DFT results

r2SCAN+rVV10 run on amorphous SiO2 with 4.1 OH per nm², band of the Hf-N stretch of N bonded to two C and Hf (mixed with the rock of CH3 bonded to C; skeletal bend at N bonded to two C and Hf; the higher in wavenumber of 2 such; one mode per cell) at the reacting site before the step O-H* + O-Hf(NEtMe)3* → (O)2Hf(NEtMe)2* + HNEtMe (earlier: Hf(NEtMe)4 binds at O-H and loses NEtMe as HNEtMe), 1.5 nm² cell (remark: not checked against measurements; one small patch, and a learned potential made the glass) finished: absolute IR intensity A per cell (E-field perpendicular to the surface) = 14 km/mol